Computed values

formula, space group, functional, result
Rb2WBr4Cl2, C2/m, r²SCAN+U+rVV10 shifted to the HSE06 gap, refractive index at long wavelengths 2.00; electronic permittivity 3.99; refractive index at 589 nm 2.16; birefringence at long wavelengths 0.025; birefringence at 589 nm 0.102; onset of direct absorption at 1 per μm 1.53 eV
C28H40NiO2P2, #2, r²SCAN+rVV10 shifted to the HSE06 gap, refractive index at long wavelengths 1.72; electronic permittivity 2.96; refractive index at 589 nm 1.76; birefringence at long wavelengths 0.233; birefringence at 589 nm 0.265; Abbe number 25
Ba3SrBi2O9, #164, r²SCAN shifted to the HSE06 gap, refractive index at long wavelengths 2.15; electronic permittivity 4.62; refractive index at 589 nm 2.38; birefringence at long wavelengths 0.013; birefringence at 589 nm 0.095; onset of direct absorption at 1 per μm 2.02 eV
AgInO(SO4), C2/c, r²SCAN shifted to the HSE06 gap, refractive index at long wavelengths 1.78; electronic permittivity 3.17; refractive index at 589 nm 1.80; birefringence at long wavelengths 0.059; birefringence at 589 nm 0.064; Abbe number 44
Mn4Si5O15, #2, r²SCAN+U shifted to the HSE06 gap, refractive index at long wavelengths 1.77; electronic permittivity 3.12; refractive index at 589 nm 1.82; birefringence at long wavelengths 0.030; birefringence at 589 nm 0.040; onset of direct absorption at 1 per μm 2.65 eV
BaPb2Se3, #71, r²SCAN+rVV10 shifted to the HSE06 gap, refractive index at long wavelengths 3.17; electronic permittivity 10.0; refractive index at 589 nm 4.20; birefringence at long wavelengths 0.232; birefringence at 589 nm 1.326; onset of direct absorption at 1 per μm 2.08 eV
La3NbO7, #62, r²SCAN shifted to the HSE06 gap, refractive index at long wavelengths 2.08; electronic permittivity 4.32; refractive index at 589 nm 2.13; birefringence at long wavelengths 0.046; birefringence at 589 nm 0.051; Abbe number 31
MnSnO4, I41md, r²SCAN+U shifted to the HSE06 gap, refractive index at long wavelengths 2.38; electronic permittivity 5.66; refractive index at 589 nm 2.54; birefringence at long wavelengths 0.099; birefringence at 589 nm 0.079; onset of direct absorption at 1 per μm 3.03 eV